crystal  space group  system  theory  ⁶⁹Ga nuclear quadrupole coupling eQV_zz/h [MHz]  nuclear quadrupole coupling asymmetry η  site spin magnetisation (Voronoi-cell integration) [electrons]  spin-up minus spin-down s occupation in the atom's PAW sphere [electrons]  p-projected spin magnetization within the atom's PAW sphere [electrons]  atomic d spin population ρd (PAW sphere) [electrons]
beta-Ga2O3  C2/m  Zn on Ga's site next to Zr on Ga's site, charge +1, spin 1/2, on the Ga site with 4 O at a mean 1.84 Å and the Ga site with 6 O at a mean 2.00 Å, about C1 symmetry, nucleus: Ga with 4 O at 1.83 to 1.88 Å, 3.25 Å from the atom with the most spin  DFT-HSE06  20.6  0.77  -0.003  -0.002  -0.003  0.001